r2SCAN run on a-InGaZnO4 (cooling rate 270 K/ps), O atom (bonded to 1 In, 1 Ga and 2 Zn; 3.98 Å from the defect) at interstitial H (charge -1; as a hydroxyl; nearest metals Ga at 2.6 Å, Zn at 2.6 Å, Ga at 2.7 Å, Zn at 2.7 Å and In at 3.0 Å) (remark: not checked against measurements; a learned potential made the glass; it may ionize in a larger cell; metals trap two of the electrons, and in HSE06 such forms are almost never as stable as charge +1; includes a lasting rearrangement of the glass; without the cell's charged background, about 0.2 eV higher per unit of positive charge; with the core hole its sign may differ) finished: O 1s binding energy shift in the initial-state approximation, relative to the O mean in the pristine film = 0.91 eV, initial-state contribution to the O 1s binding energy shift, referenced to the same atom with no defect present = 0.55 eV